DFT results

| Formula | System | Method | Remark | Oxygen-17 quadrupolar coupling C_Q [MHz] |
|---|---|---|---|---|
| amorphous ternary oxide containing gallium and zinc in a mole ratio of 1 to 5 | O atom (bonded to 1 Ga and 3 Zn; 3.78 Å from the defect) at an O vacancy holding one H (charge -1; as H on metal; the missing O was bonded to 1 Ga and 3 Zn; nearest metals Zn at 1.6 Å, Zn at 2.2 Å, Zn at 2.2 Å, Ga at 2.3 Å and Zn at 3.3 Å) | LAK on r2SCAN geometries | such values missed their lab check; a learned potential made the glass; it may ionize in a larger cell; metals trap two of the electrons, and in HSE06 such forms are almost never as stable as charge +1 | 1.79 |